Relaxed structures from a DFT study of AlAs (F-43m); under a constant hydrostatic tension of 2 GPa, in shear on (111) along [11-2]

They can include metastable forms, forms that only their symmetry keeps from distorting, and reference structures, such as a clean host or a free molecule. Many lattices were held, and may come from another functional.

The crystal (AlAs), relaxed in r2SCAN with the lattice free, under a hydrostatic tension of 2 GPa:
{"group": "F-43m", "cell": {"a": 5.728}, "sites": [["Al", "4a", 0, 0, 0], ["As", "4c", 0.25, 0.25, 0.25]]}

The crystal (AlAs), relaxed in r2SCAN with its shear strain held at 1.4% and its other strains free, under a hydrostatic tension of 2 GPa:
{"group": "Cm", "cell": {"a": 6.984, "b": 4.058, "c": 4.075, "beta": 125.54}, "sites": [["Al", "2a", 0.4997, 0.5, 0.9995], ["As", "2a", 0.2503, 0.5, 0.2505]]}

The crystal (AlAs), relaxed in r2SCAN with its shear strain held at 3.5% and its other strains free, under a hydrostatic tension of 2 GPa:
{"group": "Cm", "cell": {"a": 6.939, "b": 4.069, "c": 4.112, "beta": 125.98}, "sites": [["Al", "2a", 0.4993, 0.5, 0.9988], ["As", "2a", 0.2507, 0.5, 0.2512]]}

The crystal (AlAs), relaxed in r2SCAN with its shear strain held at 7% and its other strains free, under a hydrostatic tension of 2 GPa:
{"group": "Cm", "cell": {"a": 6.87, "b": 4.088, "c": 4.174, "beta": 126.82}, "sites": [["Al", "2a", 0.4985, 0.5, 0.9977], ["As", "2a", 0.2515, 0.5, 0.2523]]}

The crystal (AlAs), relaxed in r2SCAN with its shear strain held at 10.5% and its other strains free, under a hydrostatic tension of 2 GPa:
{"group": "Cm", "cell": {"a": 6.809, "b": 4.11, "c": 4.235, "beta": 127.77}, "sites": [["Al", "2a", 0.4978, 0.5, 0.9969], ["As", "2a", 0.2522, 0.5, 0.2531]]}

The crystal (AlAs), relaxed in r2SCAN with its shear strain held at 14% and its other strains free, under a hydrostatic tension of 2 GPa:
{"group": "Cm", "cell": {"a": 6.753, "b": 4.131, "c": 4.297, "beta": 128.79}, "sites": [["Al", "2a", 0.497, 0.5, 0.9961], ["As", "2a", 0.253, 0.5, 0.2539]]}

The crystal (AlAs), relaxed in r2SCAN with its shear strain held at 17.5% and its other strains free, under a hydrostatic tension of 2 GPa:
{"group": "Cm", "cell": {"a": 6.703, "b": 4.152, "c": 4.358, "beta": 129.86}, "sites": [["Al", "2a", 0.496, 0.5, 0.9952], ["As", "2a", 0.254, 0.5, 0.2548]]}

The crystal (AlAs), relaxed in r2SCAN with its shear strain held at 21% and its other strains free, under a hydrostatic tension of 2 GPa:
{"group": "Cm", "cell": {"a": 6.656, "b": 4.173, "c": 4.418, "beta": 130.98}, "sites": [["Al", "2a", 0.495, 0.5, 0.9943], ["As", "2a", 0.255, 0.5, 0.2557]]}

The crystal (AlAs), relaxed in r2SCAN with its shear strain held at 24.5% and its other strains free, under a hydrostatic tension of 2 GPa:
{"group": "Cm", "cell": {"a": 6.616, "b": 4.193, "c": 4.478, "beta": 132.13}, "sites": [["Al", "2a", 0.0062, 0, 0.0067], ["As", "2a", 0.2438, 0, 0.7433]]}

The crystal (AlAs), relaxed in r2SCAN with its shear strain held at 28% and its other strains free, under a hydrostatic tension of 2 GPa:
{"group": "Cm", "cell": {"a": 6.581, "b": 4.21, "c": 4.538, "beta": 133.31}, "sites": [["Al", "2a", 0.4925, 0.5, 0.9923], ["As", "2a", 0.2575, 0.5, 0.2577]]}

The crystal (AlAs), relaxed in r2SCAN with its shear strain held at 31.5% and its other strains free, under a hydrostatic tension of 2 GPa:
{"group": "Cm", "cell": {"a": 6.552, "b": 4.225, "c": 4.6, "beta": 134.49}, "sites": [["Al", "2a", 0.4909, 0.5, 0.9908], ["As", "2a", 0.2591, 0.5, 0.2592]]}

The crystal (AlAs), relaxed in r2SCAN with its shear strain held at 35% and its other strains free, under a hydrostatic tension of 2 GPa:
{"group": "Cm", "cell": {"a": 6.513, "b": 4.235, "c": 4.56, "beta": 134.29}, "sites": [["Al", "2a", 0.0001, 0, 0.0114], ["As", "2a", 0.4999, 0, 0.7386]]}

The crystal (AlAs), relaxed in r2SCAN with its shear strain held at 38.5% and its other strains free, under a hydrostatic tension of 2 GPa:
{"group": "Cm", "cell": {"a": 6.465, "b": 4.24, "c": 4.448, "beta": 133.05}, "sites": [["Al", "2a", 0.0003, 0, 0.0145], ["As", "2a", 0.4997, 0, 0.7355]]}

The crystal (AlAs), relaxed in r2SCAN with its shear strain held at 42% and its other strains free, under a hydrostatic tension of 2 GPa:
{"group": "Cm", "cell": {"a": 6.42, "b": 4.244, "c": 4.338, "beta": 131.78}, "sites": [["Al", "2a", 0.0006, 0, 0.018], ["As", "2a", 0.4994, 0, 0.732]]}

The crystal (AlAs), relaxed in r2SCAN with its shear strain held at 49% and its other strains free, under a hydrostatic tension of 2 GPa:
{"group": "Cm", "cell": {"a": 6.346, "b": 4.223, "c": 4.129, "beta": 129.21}, "sites": [["Al", "2a", 0.0013, 0, 0.0289], ["As", "2a", 0.4987, 0, 0.7211]]}

The crystal (AlAs), relaxed in r2SCAN with its shear strain held at 45.5% and its other strains free, under a hydrostatic tension of 2 GPa:
{"group": "Cm", "cell": {"a": 6.377, "b": 4.239, "c": 4.23, "beta": 130.49}, "sites": [["Al", "2a", 0.0009, 0, 0.0228], ["As", "2a", 0.4991, 0, 0.7272]]}

The crystal (AlAs), relaxed in r2SCAN with its shear strain held at 52.5% and its other strains free, under a hydrostatic tension of 2 GPa:
{"group": "Cm", "cell": {"a": 6.33, "b": 4.186, "c": 4.038, "beta": 127.96}, "sites": [["Al", "2a", 0.0016, 0, 0.0372], ["As", "2a", 0.4984, 0, 0.7128]]}

The crystal (AlAs), relaxed in PBEsol with the lattice free, under a hydrostatic tension of 2 GPa:
{"group": "F-43m", "cell": {"a": 5.731}, "sites": [["Al", "4a", 0, 0, 0], ["As", "4c", 0.25, 0.25, 0.25]]}

The crystal (AlAs), relaxed in PBEsol with its shear strain held at 1.4% and its other strains free, under a hydrostatic tension of 2 GPa:
{"group": "Cm", "cell": {"a": 6.987, "b": 4.06, "c": 4.077, "beta": 125.54}, "sites": [["Al", "2a", 0.4997, 0.5, 0.9994], ["As", "2a", 0.2503, 0.5, 0.2506]]}

The crystal (AlAs), relaxed in PBEsol with its shear strain held at 3.5% and its other strains free, under a hydrostatic tension of 2 GPa:
{"group": "Cm", "cell": {"a": 6.942, "b": 4.071, "c": 4.113, "beta": 125.98}, "sites": [["Al", "2a", 0.4993, 0.5, 0.9987], ["As", "2a", 0.2507, 0.5, 0.2513]]}

The crystal (AlAs), relaxed in PBEsol with its shear strain held at 7% and its other strains free, under a hydrostatic tension of 2 GPa:
{"group": "Cm", "cell": {"a": 6.873, "b": 4.091, "c": 4.175, "beta": 126.83}, "sites": [["Al", "2a", 0.4985, 0.5, 0.9976], ["As", "2a", 0.2515, 0.5, 0.2524]]}

The crystal (AlAs), relaxed in PBEsol with its shear strain held at 10.5% and its other strains free, under a hydrostatic tension of 2 GPa:
{"group": "Cm", "cell": {"a": 6.811, "b": 4.113, "c": 4.236, "beta": 127.77}, "sites": [["Al", "2a", 0.4976, 0.5, 0.9966], ["As", "2a", 0.2524, 0.5, 0.2534]]}

The crystal (AlAs), relaxed in PBEsol with its shear strain held at 14% and its other strains free, under a hydrostatic tension of 2 GPa:
{"group": "Cm", "cell": {"a": 6.754, "b": 4.134, "c": 4.297, "beta": 128.79}, "sites": [["Al", "2a", 0.4967, 0.5, 0.9958], ["As", "2a", 0.2533, 0.5, 0.2542]]}

The crystal (AlAs), relaxed in PBEsol with its shear strain held at 17.5% and its other strains free, under a hydrostatic tension of 2 GPa:
{"group": "Cm", "cell": {"a": 6.7, "b": 4.156, "c": 4.356, "beta": 129.87}, "sites": [["Al", "2a", 0.4957, 0.5, 0.9948], ["As", "2a", 0.2543, 0.5, 0.2552]]}

The crystal (AlAs), relaxed in PBEsol with its shear strain held at 21% and its other strains free, under a hydrostatic tension of 2 GPa:
{"group": "Cm", "cell": {"a": 6.653, "b": 4.177, "c": 4.416, "beta": 131.0}, "sites": [["Al", "2a", 0.4946, 0.5, 0.9939], ["As", "2a", 0.2554, 0.5, 0.2561]]}

The crystal (AlAs), relaxed in PBEsol with its shear strain held at 24.5% and its other strains free, under a hydrostatic tension of 2 GPa:
{"group": "Cm", "cell": {"a": 6.61, "b": 4.197, "c": 4.475, "beta": 132.15}, "sites": [["Al", "2a", 0.4933, 0.5, 0.9928], ["As", "2a", 0.2567, 0.5, 0.2572]]}

The crystal (AlAs), relaxed in PBEsol with its shear strain held at 28% and its other strains free, under a hydrostatic tension of 2 GPa:
{"group": "Cm", "cell": {"a": 6.572, "b": 4.215, "c": 4.533, "beta": 133.34}, "sites": [["Al", "2a", 0.4917, 0.5, 0.9914], ["As", "2a", 0.2583, 0.5, 0.2586]]}

The crystal (AlAs), relaxed in PBEsol with its shear strain held at 31.5% and its other strains free, under a hydrostatic tension of 2 GPa:
{"group": "Cm", "cell": {"a": 6.537, "b": 4.228, "c": 4.591, "beta": 134.53}, "sites": [["Al", "2a", 0.4896, 0.5, 0.9894], ["As", "2a", 0.2604, 0.5, 0.2606]]}

The crystal (AlAs), relaxed in PBEsol with its shear strain held at 38.5% and its other strains free, under a hydrostatic tension of 2 GPa:
{"group": "Cm", "cell": {"a": 6.438, "b": 4.241, "c": 4.424, "beta": 133.02}, "sites": [["Al", "2a", 0.0005, 0, 0.0172], ["As", "2a", 0.4995, 0, 0.7328]]}

The crystal (AlAs), relaxed in PBEsol with its shear strain held at 42% and its other strains free, under a hydrostatic tension of 2 GPa:
{"group": "Cm", "cell": {"a": 6.391, "b": 4.241, "c": 4.309, "beta": 131.78}, "sites": [["Al", "2a", 0.0008, 0, 0.0217], ["As", "2a", 0.4992, 0, 0.7283]]}

The crystal (AlAs), relaxed in PBEsol with its shear strain held at 35% and its other strains free, under a hydrostatic tension of 2 GPa:
{"group": "Cm", "cell": {"a": 6.493, "b": 4.235, "c": 4.543, "beta": 134.26}, "sites": [["Al", "2a", 0.0002, 0, 0.0135], ["As", "2a", 0.4998, 0, 0.7365]]}

The crystal (AlAs), relaxed in RPBE with the lattice free, under a hydrostatic tension of 2 GPa:
{"group": "F-43m", "cell": {"a": 5.834}, "sites": [["Al", "4a", 0, 0, 0], ["As", "4c", 0.25, 0.25, 0.25]]}

The crystal (AlAs), relaxed in RPBE with its shear strain held at 1.4% and its other strains free, under a hydrostatic tension of 2 GPa:
{"group": "Cm", "cell": {"a": 7.114, "b": 4.132, "c": 4.151, "beta": 125.53}, "sites": [["Al", "2a", 0.4997, 0.5, 0.9995], ["As", "2a", 0.2503, 0.5, 0.2505]]}

The crystal (AlAs), relaxed in RPBE with its shear strain held at 3.5% and its other strains free, under a hydrostatic tension of 2 GPa:
{"group": "Cm", "cell": {"a": 7.068, "b": 4.143, "c": 4.188, "beta": 125.96}, "sites": [["Al", "2a", 0.4993, 0.5, 0.9988], ["As", "2a", 0.2507, 0.5, 0.2512]]}

The crystal (AlAs), relaxed in RPBE with its shear strain held at 7% and its other strains free, under a hydrostatic tension of 2 GPa:
{"group": "Cm", "cell": {"a": 6.999, "b": 4.161, "c": 4.252, "beta": 126.79}, "sites": [["Al", "2a", 0.4986, 0.5, 0.9978], ["As", "2a", 0.2514, 0.5, 0.2522]]}

The crystal (AlAs), relaxed in RPBE with its shear strain held at 10.5% and its other strains free, under a hydrostatic tension of 2 GPa:
{"group": "Cm", "cell": {"a": 6.937, "b": 4.181, "c": 4.316, "beta": 127.73}, "sites": [["Al", "2a", 0.4979, 0.5, 0.997], ["As", "2a", 0.2521, 0.5, 0.253]]}

The crystal (AlAs), relaxed in RPBE with its shear strain held at 14% and its other strains free, under a hydrostatic tension of 2 GPa:
{"group": "Cm", "cell": {"a": 6.881, "b": 4.201, "c": 4.379, "beta": 128.73}, "sites": [["Al", "2a", 0.497, 0.5, 0.9961], ["As", "2a", 0.253, 0.5, 0.2539]]}

The crystal (AlAs), relaxed in RPBE with its shear strain held at 17.5% and its other strains free, under a hydrostatic tension of 2 GPa:
{"group": "Cm", "cell": {"a": 6.83, "b": 4.22, "c": 4.442, "beta": 129.8}, "sites": [["Al", "2a", 0.4961, 0.5, 0.9953], ["As", "2a", 0.2539, 0.5, 0.2547]]}

The crystal (AlAs), relaxed in RPBE with its shear strain held at 21% and its other strains free, under a hydrostatic tension of 2 GPa:
{"group": "Cm", "cell": {"a": 6.787, "b": 4.241, "c": 4.506, "beta": 130.93}, "sites": [["Al", "2a", 0.4951, 0.5, 0.9945], ["As", "2a", 0.2549, 0.5, 0.2555]]}

The crystal (AlAs), relaxed in RPBE with its shear strain held at 24.5% and its other strains free, under a hydrostatic tension of 2 GPa:
{"group": "Cm", "cell": {"a": 6.746, "b": 4.259, "c": 4.568, "beta": 132.08}, "sites": [["Al", "2a", 0.4939, 0.5, 0.9934], ["As", "2a", 0.2561, 0.5, 0.2566]]}

The crystal (AlAs), relaxed in RPBE with its shear strain held at 28% and its other strains free, under a hydrostatic tension of 2 GPa:
{"group": "Cm", "cell": {"a": 6.712, "b": 4.275, "c": 4.629, "beta": 133.27}, "sites": [["Al", "2a", 0.4925, 0.5, 0.9922], ["As", "2a", 0.2575, 0.5, 0.2578]]}

The crystal (AlAs), relaxed in RPBE with its shear strain held at 31.5% and its other strains free, under a hydrostatic tension of 2 GPa:
{"group": "Cm", "cell": {"a": 6.684, "b": 4.289, "c": 4.691, "beta": 134.49}, "sites": [["Al", "2a", 0.4907, 0.5, 0.9907], ["As", "2a", 0.2593, 0.5, 0.2593]]}

The crystal (AlAs), relaxed in RPBE with its shear strain held at 35% and its other strains free, under a hydrostatic tension of 2 GPa:
{"group": "Cm", "cell": {"a": 6.638, "b": 4.299, "c": 4.65, "beta": 134.29}, "sites": [["Al", "2a", 0.0001, 0, 0.0117], ["As", "2a", 0.4999, 0, 0.7383]]}

The crystal (AlAs), relaxed in RPBE with its shear strain held at 42% and its other strains free, under a hydrostatic tension of 2 GPa:
{"group": "Cm", "cell": {"a": 6.533, "b": 4.307, "c": 4.415, "beta": 131.75}, "sites": [["Al", "2a", 0.0007, 0, 0.0189], ["As", "2a", 0.4993, 0, 0.7311]]}

The crystal (AlAs), relaxed in RPBE with its shear strain held at 45.5% and its other strains free, under a hydrostatic tension of 2 GPa:
{"group": "Cm", "cell": {"a": 6.485, "b": 4.302, "c": 4.302, "beta": 130.44}, "sites": [["Al", "2a", 0.0012, 0, 0.0241], ["As", "2a", 0.4988, 0, 0.7259]]}

The crystal (AlAs), relaxed in RPBE with its shear strain held at 38.5% and its other strains free, under a hydrostatic tension of 2 GPa:
{"group": "Cm", "cell": {"a": 6.585, "b": 4.304, "c": 4.532, "beta": 133.04}, "sites": [["Al", "2a", 0.0004, 0, 0.015], ["As", "2a", 0.4996, 0, 0.735]]}
